First-principles data

We ran DD-PBE0 on HSE06 geometries on Ca on Al's site next to Sc on Al's site in wurtzite AlN [P63mc] (charge +1, spin 1, about Cs symmetry, nucleus: Sc with 4 N at 2.02 to 2.08 Å, part of the defect, 4.7 Å from the atom with the most spin) (remark: transition-metal guests' couplings missed their lab check) and found that its isotropic ⁴⁵Sc hyperfine coupling a is -0.15 MHz and its axial ⁴⁵Sc hyperfine coupling b (A∥ = a + 2b) is 0.11 MHz.
We ran PBEsol on HSE06 geometries on a Sc–N defect pair (Sc_Ga–N_i) in GaN (charge +1, spin 1, about Cs symmetry, nucleus: Sc with 6 N at 2.03 to 2.64 Å, part of the defect, 2.12 Å from the atom with the most spin) (remark: transition-metal guests' couplings missed their lab check) and found that its isotropic ⁴⁵Sc hyperfine coupling a is 25.2 MHz and its axial ⁴⁵Sc hyperfine coupling b (A∥ = a + 2b) is 3.03 MHz.